According to DFT-r2SCAN, Ta3C2(0001) surface (P-3m1) (slab: large) has a DFT-r2SCAN adsorption energy of atomic fluorine of -2.021 eV.
At the the study of a defect (r2SCAN, against HSE06's band edges) level, Y at the Ti position (YTi) in BaTi5O11 (P21/c) shows a mid-gap defect formation energy in the most favourable chemical-potential limit of 1.62 eV.
According to DFT-PBEsol, HfGeTe (P4/nmm) has an E_form of -0.7 eV per atom.
According to evGW0 from r2SCAN, K2CN2 (C2/m) has an evGW0 direct band gap of 6.30 eV.
At the DFT-r2SCAN level, Bi5O2S5 (C2/m) shows a shear elastic modulus of 17 GPa and an elastic modulus (E) of 46 GPa.
At the DFT-r2SCAN level, Bi4Si3O12 (I-43d) shows an incompressibility of 65 GPa.
According to r2SCAN+rVV10, CdGa2Se2S2(120) surface (C2) has a semilocal ionization energy of 6.55 eV and an electron affinity (semilocal DFT) of 4.22 eV.
According to DFT-r2SCAN, a neutral vacant O site (Va_O) in VMoO3 (R3c) (at the O-rich extreme) has a formation energy of 5.5 eV.
At the DFT-r2SCAN level, CaSc5Pd6(100) surface (Cmmm) shows a surface energy per unit area of 1.2 J m⁻².
At the DFT-r2SCAN level, the (211) surface of AgGe32Si31 (P-43m) shows a surface energy per unit area of 1.3 J m⁻².
At the DFT-r2SCAN level, PtGe15Te8Se8 (P1) shows an average volume per atom of 26 Å³/atom.
At the DFT-r2SCAN level, ZrTi2Ga5 (I4/mmm) shows a theoretical density of 6.85 g/cm³, a signed distance to the hull of all other phases (positive above) of 17 meV per atom, a crystal binding energy relative to isolated atoms of 4.20 eV per atom and a density of states at the Fermi level of 0.43 per eV per atom.
According to DFT-r2SCAN, NiIr3B3 (R-3) has an average volume per atom of 11 Å³/atom.
At the DFT-r2SCAN level, Zr2Ge(111) surface (I4/mcm) shows a surface energy per unit area of 2.0 J m⁻².
According to DFT-r2SCAN, four-layer hexagonal BaRuO3(11-22) surface has a workfunction of 3.8 eV.
At the r2SCAN+rVV10 level, Cs3AgSn4 (Pmmn) shows a net magnetization of 0.0 μB/atom.